Computed values

Task: estimate the PBEsol result for VMoPd (space group P4/nmm, no. 129).
Answer: bulk modulus 232 GPa

Task: estimate the PET-OMAD-S (machine-learned potential) result for ordered ScSb₀.₅As₀.₅ (space group R3̄m, no. 166).
Answer: bulk modulus 77 GPa

Task: estimate the MACE-MPA-0 (machine-learned potential) result for V5Pd (space group Cmmm).
Answer: bulk modulus 185 GPa

Task: estimate the HSE12s result for TiPdPtGa (space group F4̄3m, no. 216) (remark: doubtful: the cell is unstable against strain in DFT).
Answer: bulk modulus 193 GPa

Task: estimate the PET-OMat-S (machine-learned potential) result for MgGeTe2 (space group R-3m).
Answer: bulk modulus 47 GPa

Q: What does PET-OMat-S (machine-learned potential) give for ZrNb₂CN₂ (space group Imm2, no. 44)?
A: The bulk modulus is 266 GPa.

Task: estimate the PET-MAD-S 1.6 (machine-learned potential) result for Cs₂AuAs (space group Cmcm, no. 63).
Answer: bulk modulus 17 GPa

Task: estimate the HISS result for NbAu₃ (space group P4/mmm, no. 123).
Answer: bulk modulus 170 GPa